{"compound": "gas-phase reaction GaEt3(OH2) → GaEt3 + H2O", "method": "PBE0-D3(BJ)", "remark": "this method missed its lab check", "ΔH_diss(298 K) of the bond [kJ mol⁻¹]": 35.1, "ΔS of reaction at T = 298 K and p = 1 bar [J/(mol K)]": 132}
{"compound": "the gas-phase dissociative ionization e⁻ + ScCl3(NH3) → ScCl2(NH3) + Cl⁺ + 2 e⁻", "method": "r²SCAN-D4//ωB97X-D3(BJ)", "remark": "not checked against measurements", "E_th (thermochemical, 0 K) [eV]": 18.37}
{"compound": "Ir(111) (clean surface)", "system": "O atom (bonded to 3 Ir of the surface) of adsorbed atomic O, coverage 0.98 per nm²", "method": "RPBE ΔSCF on r²SCAN+rVV10 geometries", "remark": "not checked against measurements", "O 1s BE shift from O with 2 bonded H neighbors in H2O vapor (WF of the adsorbate-free surface added) [eV]": -4.23}
{"compound": "gaseous Se(iPr)Cl⁺", "system": "doublet, cation of: chloro(isopropyl)selenium", "method": "ωB97X-D3(BJ)", "E_ZPE [eV]": 2.612}
{"compound": "second intermediate in the aqueous cleavage of the Si-O bond of Si(OSi(OH)3)(OH)2-OSi(OH)3 (a cluster model of SiO2) by HF with H3O⁺", "system": "3 further explicit waters, etchant at 1 mol/L, its parts already together, associative path; at this point: adduct", "method": "ωB97M-V/SMD//B3LYP-D4", "Wiberg bond order (WBO) of the silicon–oxygen bond to the leaving group": 0.65, "IAO charge on the central Si atom [e]": 1.93, "IAO partial charge of the leaving oxygen atom [e]": -1.02, "Si–F Wiberg index for the newly created bond": 0.42}
{"compound": "TS2 (Si–O hydrolysis by H2O, SiO2 model cluster SiF3-OSi(OSiH3)3, aqueous phase)", "system": "3 further explicit waters, in pure water, associative path; at this point: H transfer", "method": "B3LYP-D4/C-PCM", "internuclear distance of the scissile Si–O bond to the leaving group [Å]": 1.649, "magnitude of the imaginary vibrational frequency [cm-1]": 309}
{"compound": "cubic Y2O3", "system": "hydrogen interstitial defect complexed with fluorine incorporated on the oxygen sublattice (H_i–F_O), in its lowest form at each charge", "method": "r²SCAN", "remark": "not checked against measurements", "acceptor level (0/-) above E_v [eV]": 4.55, "pressure coefficient of the (0/-1) charge transition level with respect to the valence band edge [meV/GPa]": 14, "pressure coefficient of E_C − ε(0/-1) [meV/GPa]": 13}
{"compound": "half-monolayer (2×1) phase of O in triply coordinated sites on Mo(110)", "system": "surface Mo atom (bonded to O and 10 Mo, and to Cl of the adsorbate; 1.1 Å below the adsorbate-free surface's top heavy atom; one of 5 alike) beside reacted MoCl5 (split into Cl4Mo (on Mo and O) and Cl (on Mo)), coverage 0.89 per nm²", "method": "r²SCAN on r²SCAN+rVV10 geometries", "remark": "other products may be lower", "Bader atomic charge q(Mo) in the electronic ground state [e]": 0.43, "net Bader charge of the core-ionized molybdenum atom, core-hole charge included [e]": 0.00, "peak-to-peak variation of the initial-state molybdenum 3d5/2 shift among like atoms [eV]": 0.21}
{"compound": "Be-Sn co-doped wurtzite AlN with 16.7% Be and 16.7% Sn on the cation sites", "system": "stress-free, one quasi-random Al32Be8Sn8N48 cell", "method": "HSE06", "longitudinal acoustic velocity along c (open circuit) [km s⁻¹]": 9.34}
{"compound": "monoclinic ZrO2", "space_group": "P2_1/c", "system": "copper incorporated on the zirconium sublattice (Cu_Zr), in its lowest form at each charge", "method": "HSE06", "remark": "the supercell may bias an open shell's anisotropy; not checked against measurements", "Fermi level above E_V at which the stable charge state changes between -2 and -3, for a hydrostatic volume change of -1.5% [eV]": 4.279, "Fermi level above E_V at which the stable charge state changes between -2 and -3, for a hydrostatic volume change of +1.5% [eV]": 4.075, "CTL (-2/-3) referenced to the valence band edge, -2% in-plane biaxial strain on (001) [eV]": 4.372, "CTL (-2/-3) referenced to the valence band edge, +2% in-plane biaxial strain on (001) [eV]": 3.950, "defect level E(-2/-3) − E_v, uniaxially stressed along [100] to -1% strain [eV]": 4.249, "defect level E(-2/-3) − E_v, uniaxially stressed along [100] to +1% strain [eV]": 4.086}
{"compound": "one B atom filling a single Co vacancy 1.9 Å beneath the Co/Si-terminated (110) facet of CoSi2", "method": "rev-vdW-DF2", "remark": "this method missed its lab check on pure metals", "substitution energy ΔE_sub (B source: BH3 gas minus 3/2 H2, Co sink: bulk ferromagnetic Co) [eV]": 0.34, "impurity segregation energy, E(this site) − E(same site type 3.8 Å deep) [eV]": -0.27}
{"compound": "isolated neutral Ta–Ta atom pair", "system": "lowest electronic state found, relative to the separate atoms", "method": "scalar-relativistic r²SCAN", "remark": "not checked against measurements; lacks spin-orbit coupling, which matters here", "interaction energy at a separation of 1.1 Å [eV]": 151.3, "interaction energy at a separation of 1.2 Å [eV]": 90.15, "interaction energy at a separation of 1.3 Å [eV]": 53.07, "interaction energy at a separation of 1.4 Å [eV]": 30.30, "interaction energy at a separation of 1.5 Å [eV]": 16.41, "interaction energy at a separation of 1.6 Å [eV]": 7.794}
{"compound": "non-crystalline Si3N4 with 4.3 surface NH2 and 4.3 surface NH per square nanometer", "system": "reaction N-H* + HfCpCl3 → N-Hf(C5H5)Cl2* + HCl (HfCpCl3 = trichloro(cyclopentadienyl)hafnium), 1.16 nm² cell, gas at 10 Pa", "method": "transition-state theory on ωB97M-V//r²SCAN+rVV10", "remark": "not checked against measurements; its edge-sharing tetrahedra may be unusually reactive; one patch of a glass that a learned potential made; the adsorbed by-product has given its proton to another atom; the slab has a lower form", "E_a,des of the gaseous product at 250 °C (Arrhenius) [eV]": 0.46, "log10 of the desorption rate constant of the gaseous product in s⁻¹ at 250 °C": 12.1}
{"compound": "gas-phase reaction WCl6 → WCl5 + Cl", "method": "ωB97M-V//PBE0-D3(BJ)", "remark": "spin-orbit coupling is treated only roughly", "reaction enthalpy Δ_rH at T = 298 K [kJ mol⁻¹]": 183.0}
{"compound": "GaN", "system": "tungsten interstitial defect (W_i), charge +3, spin 1/2, about Cs symmetry, nucleus: Ga with 4 N at 1.90 to 1.97 Å, 2.95 Å from the atom with the most spin, mean of 2 alike", "method": "r²SCAN on HSE06 geometries", "remark": "the isotropic part lacks core polarization; in a test radical the isotropic part was over 25% off the all-electron value", "gallium-69 contact hyperfine constant [MHz]": 125, "⁶⁹Ga anisotropic hyperfine parameter b (A∥ = a + 2b) [MHz]": 4.51}
{"compound": "amorphous Ta2O5 with 4.7 OH per nm²", "system": "reaction O-H* + Si(nPr)(OMe)3 → O-Si(nPr)(OMe)2* + MeOH (Si(nPr)(OMe)3 = trimethoxy(propyl)silane), 1.27 nm² cell, gas at 10 Pa", "method": "transition-state theory on ωB97M-V//r²SCAN+rVV10", "remark": "not checked against measurements; one patch of a glass that a learned potential made; other bonds change too; the slab has a lower form", "E_a,des of the gaseous product at 250 °C (Arrhenius) [eV]": 0.67, "log10 of the desorption rate constant of the gaseous product in s⁻¹ at 250 °C": 9.7}
{"compound": "bixbyite In2O3", "space_group": "Ia-3", "system": "Ca on In's site, charge 0, spin 1/2, on the In site with 6 O at a mean 2.18 Å, about C1 symmetry, nucleus: Ca with 6 O at 2.27 to 2.42 Å, part of the defect, 2.42 Å from the atom with the most spin", "method": "r²SCAN on HSE06 geometries", "remark": "a lower, rearranged state exists", "calcium-43 NQCC [MHz]": -4.07, "atomic spin population (Voronoi partitioning) [electrons]": -0.003}
{"compound": "KGa", "space_group": "Pnma", "system": "r2SCAN structure, axes b < c < a", "method": "r²SCAN + Boltzmann transport with a constant relaxation time", "remark": "this method missed its lab check on Hall coefficients for a constant mean free path; the mean Hall coefficient's sign depends on the scattering that is assumed; may not be converged; so anisotropic that a polycrystal's value can lie far from the mean; numerically unsure, as it hardly conducts in one direction", "ordinary Hall coefficient R_0 at 295 K in a weak field parallel to a (negative for electron-like carriers) [×10⁻¹⁰ m³/C]": 28.3, "ordinary Hall coefficient R_0 at 295 K in a weak field parallel to b (negative for electron-like carriers) [×10⁻¹⁰ m³/C]": -28.4, "ordinary weak-field Hall coefficient at 295 K with the field along the c axis (negative for electron-like carriers) [×10⁻¹⁰ m³/C]": 25.3, "orientation-averaged normal Hall coefficient at 295 K (low field, negative for n-type conduction) [×10⁻¹⁰ m³/C]": 8.39}
{"compound": "zinc-blende SiGe", "system": "carbon interstitial defect (C_i), an ordered alloy, net spin 1 μB at charge +1 and 0 μB at charge 0", "method": "HSE06", "remark": "such values missed their lab check", "luminescence band width at 0 K for capture of an electron by the defect with charge +1 [eV]": 0.13, "PL FWHM (0 K, hole capture, initial charge 0) [eV]": 0.12}
{"compound": "H_i in a-In-Ga-Zn-O (In:Ga:Zn = 2:1:1)", "system": "charge -1, as a hydroxyl whose O is bonded to In at 2.13 Å, Zn at 2.18 Å, In at 2.27 Å, with the next O 1.66 Å from H", "method": "r²SCAN", "remark": "a learned potential made the glass; this method's wavenumbers just missed their lab check", "ω(O-H), harmonic stretch [cm-1]": 3048, "R_O-H [Å]": 0.996, "Bader charge of the hydrogen atom [e]": 0.62}
{"compound": "a-InGaZnO4 (cooling rate 3 K/ps)", "system": "O atom (neighbours Ga at 1.96 Å (which has 4 O), Ga at 1.96 Å (4 O), Zn at 2.13 Å (5 O), In at 2.30 Å (6 O); 2.68 Å from the defect) at an O vacancy (charge +1; the missing O was bonded to 1 In, 1 Ga and 2 Zn; nearest metals In at 1.7 Å, Ga at 2.0 Å, Zn at 2.3 Å, Zn at 2.6 Å and Ga at 3.5 Å)", "method": "LAK on r²SCAN geometries", "remark": "not checked against measurements; a learned potential made the glass; this form is never the stable one in HSE06", "¹⁷O isotropic hfcc [MHz]": -34.9, "smallest-magnitude principal value of the ¹⁷O hyperfine tensor [MHz]": -26.7, "oxygen-17 principal hyperfine parameter A of intermediate magnitude [MHz]": -26.8, "largest-magnitude ¹⁷O A-tensor principal component [MHz]": -51.2}
{"compound": "CsCl-type LiHg", "space_group": "Pm-3m", "method": "r²SCAN + Boltzmann transport with electron-phonon scattering", "remark": "this method missed its lab check on Hall coefficients for a constant mean free path", "low-field Hall coefficient R_0 at T = 295 K [×10⁻¹⁰ m³/C]": -1.05, "295 K carrier Hall mobility (phonon scattering only) [cm² V⁻¹ s⁻¹]": 10}
{"compound": "polar orthorhombic (Pca21) ZrO2 with Mg on 3.12% of the cation sites and compensating vacancies on 1.56% of the O sites", "system": "clamped to the polar phase's (111) plane at 0% biaxial strain, in its own lowest orientation, one quasi-random Zr31MgO63 cell", "method": "r²SCAN+rVV10", "remark": "not checked against measurements", "energy difference from the polar Pca2_1 film, E − E_film(Pca2_1) [meV per formula unit]": 0.0}
{"compound": "Ag", "space_group": "Fm-3m", "system": "H at a vacancy trap site", "method": "r²SCAN+rVV10 on rescaled r²SCAN geometries", "remark": "not checked against measurements", "log10 of the vacancy-to-host-atom ratio at which half of the hydrogen is trapped at 100 °C": -3.3, "log10 of the vacancy-to-host-atom ratio at which half of the hydrogen is trapped at 400 °C": -2.1, "log10 of the vacancy-to-host-atom ratio at which half of the hydrogen is trapped at 800 °C": -1.5}
{"compound": "free-standing HfO2 slab (parent phase: tetragonal P42/nmc, orientation: (110), cation layers: 8)", "system": "indexed on a 3.6 × 3.6 × 5.2 Å cell, with 2 H2O taken up on each face per 26 Å² cell", "method": "r²SCAN+rVV10", "remark": "not checked against measurements; it may have no barrier to the lower form; only metastable", "ECN of cation layer 1 from each surface, averaged over the two sides": 7.7, "ECN of cation layer 2 from each surface, averaged over the two sides": 6.3, "ECN of cation layer 3 from each surface, averaged over the two sides": 6.9, "ECN of cation layer 4 from each surface, averaged over the two sides": 6.75}
{"compound": "Si", "space_group": "Fd-3m", "system": "ordered alloy with B on 1 of 8 Si sites, neutral Si7B cell of symmetry P-43m, in shear on (111) along [11-2], other stresses relaxed", "method": "r²SCAN", "interatomic distance of the Si-Si neighbours stretched most by the load at 36.8% strain in shear [Å]": 2.560, "interatomic distance of the Si-Si neighbours stretched most by the load at 38.5% strain in shear [Å]": 3.117}
{"compound": "F-terminated α-quartz SiO2(0001) (9.7 F/nm²)", "system": "etch step (*O)2SiF2 + CF2(g) → (*O)SiF2-CF2-*O (CF2 inserting into the Si-O back bond), 1.44 nm² cell", "method": "RPBE//r²SCAN+rVV10", "remark": "r2SCAN+rVV10 missed its lab check on barriers", "barrier height ΔE‡ above the adsorbed pre-reaction complex [eV]": 1.14, "ΔE‡ measured from the separated reactants [eV]": 1.25, "reverse barrier height [eV]": 1.18, "overall activation energy (maximum energy increase from any state to any subsequent state) [eV]": 1.25}
{"compound": "unimolecular decomposition of SiFCl3(g) to SiFCl2(g) and Cl(g)", "method": "ωB97M-V//ωB97X-D3(BJ)", "remark": "not checked against measurements", "bond cleavage energy at 0 K [eV]": 4.87}
{"compound": "surface reaction SiHCH2CHCH2(a) → CH2CHCH2(a) + SiH(a) over Si-terminated PtSi(011) (axes b < a < c)", "method": "r²SCAN+rVV10//rev-vdW-DF2", "remark": "not checked against measurements", "reaction energy with each species adsorbed separately [eV]": 0.29}
{"compound": "aqueous reaction H2O + H16GeSi9 (SMILES [SiH2]1[SiH]2[SiH2][SiH]3[SiH2][SiH]1[SiH2][GeH]([SiH2]2)[SiH2]3) → H18GeOSi9 (SMILES [OH][GeH]1[SiH2][SiH]2[SiH2][SiH]([SiH3])[SiH2][SiH]([SiH2]2)[SiH2]1)", "system": "undissociated molecules at 1 mol/L in pure water, no explicit solvent", "method": "ωB97M-V/SMD//B3LYP-D4", "remark": "checked against only a few measurements", "free energy of reaction ΔG_r (T = 25 °C) [kJ mol⁻¹]": 40.4, "ΔE_rxn (electronic) [kJ mol⁻¹]": 23.4}
{"compound": "an isolated pair of neutral N and Si atoms", "system": "lowest electronic state found, head-on collision, by centre-of-mass energy", "method": "scalar-relativistic r²SCAN", "remark": "not checked against measurements", "apsis of the collision at 1 eV [Å]": 1.222, "apsis of the collision at 3 eV [Å]": 1.182, "apsis of the collision at 10 eV [Å]": 1.087, "apsis of the collision at 30 eV [Å]": 0.939, "apsis of the collision at 100 eV [Å]": 0.699, "apsis of the collision at 300 eV [Å]": 0.4824}
{"compound": "gas-phase reaction Zr(NMe2)(OiPr)3 → Zr(OiPr)3 + NMe2", "method": "a collision-limit estimate on ωB97M-V//PBE0-D3(BJ)", "remark": "not checked against measurements", "log10 of an upper bound on the high-pressure rate constant in s⁻¹ at 200 °C": -18.6, "log10 of an upper bound on the high-pressure rate constant in s⁻¹ at 300 °C": -11.7, "log10 of an upper bound on the high-pressure rate constant in s⁻¹ at 400 °C": -6.9}